DFT results

Q: What does r2SCAN give for the (001) surface of YPd$_{2}$Ge$_{2}$ (I4/mmm) (outermost layer Y, subsurface Ge)?
A: The work function is 2.90 eV.

Task: estimate the r2SCAN result for the (101) surface of Zr$_{6}$CON (P4$_{2}$nm) (outermost layer Zr, subsurface N, Zr, Zr and C).
Answer: work function 3.07 eV

Task: estimate the r2SCAN result for the (10-12) surface of TbAuGe (P63mc) (ending in half a plane of Au over Ge).
Answer: work function 4.27 eV

Task: estimate the r2SCAN result for the (10-10) surface of Ca2Co12P7 (P-6) (ending in CoP over Co).
Answer: work function 4.63 eV

Q: What does r2SCAN give for the (0001) surface of ZrTaC$_{2}$ (R$\bar{3}$m) (outermost layer half a plane of Zr, subsurface C)?
A: The work function is 3.23 eV.

Q: What does r2SCAN give for the (110) surface of Fe2NiPdN (P4/mmm) (ending in NiPdN over 2 Fe)?
A: The work function is 4.84 eV.

Task: estimate the r2SCAN result for the (10$\bar{1}$0) surface of MnBe$_{2}$ (P6$_{3}$/mmc) (outermost layer 2 Be, subsurface 2 Be and 2 Be).
Answer: work function 4.97 eV

Q: What does r2SCAN give for the (101) surface of Ni$_{4}$PdAlP (P4/mmm) (outermost layer half a plane of Pd, subsurface Ni)?
A: The work function is 4.36 eV.

Task: estimate the r2SCAN result for the (10$\bar{1}$0) surface of NaPt$_{3}$B (P6/mmm) (outermost layer B, subsurface 4 Pt).
Answer: work function 5.48 eV

Q: What does r2SCAN give for the (100) surface of Ag$_{8}$In (I4/mmm) (outermost layer Ag$_{2}$In, subsurface 3 Ag)?
A: The work function is 4.17 eV.

Q: What does r2SCAN give for the (20$\bar{1}$) surface of Ca$_{3}$Au$_{2}$Ga$_{4}$ (C2/m) (outermost layer Ca, subsurface Au)?
A: The work function is 2.66 eV.

Q: What does r2SCAN give for the (001) surface of ThP2 (Pnma) (ending in ThP over P)?
A: The work function is 4.11 eV.

Task: estimate the r2SCAN result for the (010) surface of Sc$_{6}$GeTe$_{3}$Se$_{2}$ (C2/m) (outermost layer Sc$_{2}$TeSe, subsurface Sc$_{2}$GeTe).
Answer: work function 3.12 eV

Task: estimate the r2SCAN result for the (001) surface of Ti11Se4 (C2/m) (ending in half a plane of Se over Ti).
Answer: work function 4.05 eV

Task: estimate the r2SCAN result for the (100) surface of CoNi$_{3}$Si$_{4}$ (P2$_{1}$/m) (outermost layer half a plane of Ni, subsurface Si).
Answer: work function 4.46 eV

Task: estimate the r2SCAN result for the (001) surface of Fe$_{5}$CoAl$_{6}$ (P2/m) (outermost layer FeCoAl$_{2}$, subsurface 2 Al).
Answer: work function 4.55 eV